Calculated properties

crystal, space group, case, theory, remark, substitution energy E_sub [eV]
InSnTe, -, "Ga substituting for Sn in a sheet, 1 in 8", r²SCAN, -, 0.2
VSn3S6Se2, P2/m, "substitutional Pb on the Sn site (site 2 of 3), on 1 of 6 sublattice sites", rVV10, -, 0.8
SrAuP, P213, "substitutional Y on the Sr site, on 1 of 8 sublattice sites", r²SCAN, -, 0.4
Rb2CdGe, Cmcm, "substitutional Sn on the Ge site, on 1 of 8 sublattice sites", PET-OMat-S (machine-learned potential), -, -0.3
ZrMoCN, P3, "substitutional Sn on the Zr site (3-fold site), on 1 of 9 sublattice sites", TM, doubtful: it includes the strain energy of another functional's geometry, 2.7
Tl2TeCl2Br4, C2/m, "Pb substituting for Tl, 1 in 8", MS1, doubtful: it includes the strain energy of another functional's geometry, 1.2
Mg4YAu5, P4/mmm, "substitutional Ga on the Au site (site 1 of 3), on 1 of 20 sublattice sites", PBEsol, -, 0.8
Mg2MnO3, Immm, "substitutional Au on the Mn site, on 1 of 6 sublattice sites", PBEsol, doubtful: it relaxed to a cell whose proportions differ from the given one's by over 8%, 3.3
Cd4Zn2S3Te3, P3m1, "substitutional Hg on the Cd site (site 2 of 4), on 1 of 12 sublattice sites", r²SCAN, -, 1.1
SrGe3, I4/mmm, "substitutional Ga on the Ge site (site 2 of 2), on 1 of 24 sublattice sites", r²SCAN, -, -0.1
Ru2B3, P63/mmc, "substitutional F on the B site (6-fold site), on 1 of 24 sublattice sites", r2SCAN+SOC, doubtful: it includes the strain energy of another functional's geometry, 1.8
BaSrPd2P2, P-3m1, "substitutional S on the P site, on 1 of 8 sublattice sites", MS2, doubtful: it includes the strain energy of another functional's geometry, -1.0
B2 IrAl, Pm-3m, "Zr substituting for Ir, 1 in 16", HSE06, -, 3.9
InGa4P4As, Imm2, "substitutional Mg on the Ga site (site 3 of 4), on 1 of 12 sublattice sites", PET-OMat-S (machine-learned potential), -, 0.2
HfTi4C5, R-3m, "substitutional W on the Hf site, on 1 of 4 sublattice sites", r²SCAN, -, 1.3
VSi2, P3212, "substitutional Zr on the vanadium site, on 1 of 9 sublattice sites", r2SCAN+SOC, doubtful: it includes the strain energy of another functional's geometry, 0.7